Simulation summary

r²SCAN+rVV10 predicts that an SnS-type monolayer of SnGeS2 (Ge and S above, Sn and S below) (in a form with the polar displacement along the diagonal, on its own relaxed lattice) (remark: not checked against measurements) has an energy relative to the polar form of 84.10 meV per 4-atom cell.
r²SCAN+rVV10 gives monolayer PbGeSSe adopting the SnS structure, with Ge and Se located above Pb and S (lowest form kept from a search in a 2×2 cell, on the polar form's lattice, space group P1) (remark: not checked against measurements; only roughly relaxed, and may have returned to the polar or another known form) an energy relative to the polar form of 5.00 meV per 4-atom cell, a magnitude of the electrostatic potential step across it of 1.28 V and a thickness between its outer atomic planes of 2.74 Å.
r²SCAN+rVV10 predicts that monolayer SnSiSeTe adopting the SnS structure, with Si and Se located above Sn and Te (in a form with no polar shift, on its own relaxed lattice) (remark: not checked against measurements; the gap closes away from the polar form, so it's sensitive to the k-mesh) has an energy relative to the polar form of 365.71 meV per 4-atom cell.
DFT-r2SCAN gives monolayer SnGeSSe adopting the SnS structure, with Ge and S located above Sn and Se (in a form that is relaxed from a start with the two planes slid opposite ways, and the metals close together between the chalcogens, on the polar form's lattice) (remark: not checked against measurements) an energy relative to the polar form of 18.98 meV per 4-atom cell.
DFT-r2SCAN predicts that ML SnTe (structure type: SnS) (at +2% biaxial strain, in a form that is relaxed from a start with the two planes slid opposite ways, and the metals close together between the chalcogens, on the polar form's lattice) (remark: not checked against measurements) has an energy relative to the polar form of 135.83 meV per 4-atom cell.
DFT-r2SCAN predicts that single layer SnGeSe2 of SnS type (upper: Ge and Se, lower: Sn and Se) (in a form with the cell's two metals shifted opposite ways, on the polar form's lattice) (remark: not checked against measurements) has an energy relative to the polar form of 155.98 meV per 4-atom cell.
r²SCAN+rVV10 gives an SnS-type monolayer of PbGeTe2 (Ge and Te above, Pb and Te below) (second-lowest form kept from a search in a 2×2 cell, on the polar form's lattice, space group Cmm2) (remark: not checked against measurements; only roughly relaxed, and may have returned to the polar or another known form) an energy relative to the polar form of 12.00 meV per 4-atom cell, a magnitude of the electrostatic potential step across it of 0.67 V and a thickness between its outer atomic planes of 3.08 Å.
DFT-PBEsol predicts that monolayer SnGeSeTe adopting the SnS structure, with Ge and Te located above Sn and Se (in a form with the polar displacement along the diagonal, on its own relaxed lattice) (remark: not checked against measurements) has an energy relative to the polar form of 0.61 meV per 4-atom cell.
DFT-r2SCAN predicts that an SnS-type monolayer of SiTe (in a form with the polar displacement turned along the zigzag axis, on the polar form's lattice) (remark: not checked against measurements; the gap closes away from the polar form, so it's sensitive to the k-mesh; the gap closes, so it's sensitive to the k-mesh) has an energy relative to the polar form of 150.46 meV per 4-atom cell.
r²SCAN+rVV10 predicts that ML SiS (structure type: SnS) (second-lowest form kept from a search in a 2×2 cell, on the polar form's lattice, space group Pc) (remark: not checked against measurements; the gap closes away from the polar form, so it's sensitive to the k-mesh; the gap closes, so it's sensitive to the k-mesh; only roughly relaxed, and may have returned to the polar or another known form) has an energy relative to the polar form of -392.00 meV per 4-atom cell.
r²SCAN+rVV10 predicts that monolayer SiGeSeTe adopting the SnS structure, with Si and Te located above Ge and Se (in a form with no polar shift, on its own relaxed lattice) (remark: not checked against measurements; the gap closes away from the polar form, so it's sensitive to the k-mesh) has an energy relative to the polar form of 108.04 meV per 4-atom cell.
DFT-PBEsol predicts that Janus monolayer Ge2STe of SnS type with Ge–S in the top sublayer and Ge–Te in the bottom sublayer (in a form with no polar shift, on its own relaxed lattice) (remark: not checked against measurements; the gap closes away from the polar form, so it's sensitive to the k-mesh) has an energy relative to the polar form of 96.92 meV per 4-atom cell.